formula & space group & system & theory & remark & result \\
\hline
Cu2HgSiS2Se2 & No. 42 & Ge on the Si site (Ge_{Si}), 1 in 4 & r2SCAN & - & ΔE_sub 0.7 eV \\
anti-ThCr2Si2-type La2BiO2 & - & - & r2SCAN+SOC & - & mean density of states in a window of roughly ±0.4 eV centred on EF 0.175 states/eV per atom \\
BaMg6Zn4 & No. 187 & - & HSE06 & - & mean density of states in a window of roughly ±0.4 eV centred on EF 0.351 states/eV per atom \\
Co2Pt3 & No. 139 & Fe on the Co site (Fe_{Co}), 1 in 10 & r2SCAN & - & mean density of states in a window of roughly ±0.4 eV centred on EF 0.740 states/eV per atom; spin polarisation of the electronic states near the Fermi level -55.08 %; net spin magnetization integrated over the cell 27.34 Bohr magnetons; highest spin moment of any atom 3.331 Bohr magnetons \\
La2Rh3Au & No. 166 & - & r2SCAN & - & lattice constant a 5.537 angstrom; unit cell dimension c 13.18 angstrom \\
W2Mo5C7 & P-6m2 & Ta substituting for Mo (site 1 of 3), 20% Ta & r2SCAN & - & mean density of states in a window of roughly ±0.4 eV centred on EF 0.263 states/eV per atom \\
Cs2SiH2F4 & C2/m & (010) surface, 5.9 Å film & N12-SX & - & electron affinity χ 1.3 eV \\
ZrTi4Co & No. 123 & (110) face, 6.3 Å film & PBEsol & - & E_vac − EF 4.0 eV \\
Cd4ZnSe2Te3 & No. 5 & As on the Te site (As_{Te}) (site 3 of 3), 1 in 9 & r2SCAN & - & lattice constant a 6.225 angstrom; unit cell dimension b 31.71 angstrom; unit cell dimension c 4.412 angstrom; doped-site bond distance d_avg, averaged over the 4 nearest neighbours 2.512 angstrom; atomic volume change ΔΩ/Ω0 -1.644 % \\
Hf3Ge2 & No. 127 & Bi on the Hf site (Bi_{Hf}) (4-fold site), 1 in 18 & BLYP & doubtful: it includes the strain energy of another functional's geometry & ΔE_sub 2.9 eV \\
LaPt4CuGa2 & R-3m & (11-20) surface, 8.5 Å film & r2SCAN & - & E_surf 1.4 J m-2 \\
SrZn2In & R3m & (11-20) surface, 8.8 Å film & r2SCAN+SOC & doubtful & mean density of states in a window of roughly ±0.2 eV centred on EF 0.548 states/eV per atom \\
Zr3CoAl3Sn2 & No. 189 & (10-10) face, 6.0 Å film & r2SCAN & - & mean nearest-neighbor separation 2.601 angstrom; geometric slab thickness excluding atomic radii 4.346 angstrom; smallest interatomic separation 2.465 angstrom \\
InGa4P5 & I-4m2 & - & PBEsol & - & formation energy from the elements -0.4 eV/atom \\
scheelite-type neodymium arsenate & - & (001) face, 8.6 Å film & r2SCAN & - & magnetic moment per atom 0.5 μB/atom \\
TiW5AlCu & No. 25 & - & PBEsol+DMFT & - & highest long-lived on-site d-electron moment in the paramagnetic (PM) phase 0.123 Bohr magnetons; maximum instantaneous local moment of a d shell 1.596 Bohr magnetons; QP mass enhancement 1.031 \\
TiNiCu2 & P21/m & (010) surface, 7.5 Å film & MS0 & - & mean density of states in a window of roughly ±0.2 eV centred on EF 0.664 states/eV per atom \\
Ni2Cu7 & No. 162 & - & r2SCAN+SOC & - & mean density of states in a window of roughly ±0.2 eV centred on EF 0.499 states/eV per atom \\
Zn7S4Se3 & No. 160 & Te on the Se site (Te_{Se}) (site 1 of 3), 1 in 9 & r2SCAN & - & lattice constant a 3.907 angstrom; unit cell dimension c 67.23 angstrom; doped-site bond distance d_avg, averaged over the 4 nearest neighbours 2.569 angstrom; atomic volume change ΔΩ/Ω0 1.220 % \\
Co2Pt2Ni4Si3Ge & No. 107 & - & PBEsol & - & formation energy from the elements -0.5 eV/atom \\
Pt5Ge2 & No. 15 & (110) face, 9.9 Å film & HISS & - & theoretical band gap 0.0 eV \\
Li3ClI2 & No. 44 & - & PBEsol & - & theoretical band gap 4.1 eV \\
HfSTe & No. 10 & 2D slab, 1 layer & HSE12 & - & electron affinity χ 4.9 eV \\
B2 IrAl & Pm-3m & Li substituting for Ir, 1 in 16 & HSE06 & - & mean density of states in a window of roughly ±0.4 eV centred on EF 0.121 states/eV per atom \\